Calculated properties

formula, space group, case, theory, calculated band gap [eV], expt.
Rh2 V1, -, "(100)-oriented film, about 10 Å thick, with Cu for the outermost Rh", HSE06 hybrid DFT, 0.00, -
orthorhombic Co1 Y3, "Pnma, #62", -, HSE06 hybrid DFT, 0.00, "band gap 0 eV (a metal, no gap)"